Simulation summary

According to r2SCAN+rVV10, ScF2 (space group P-3m1) has a V/N of 13.4 Å³ per atom.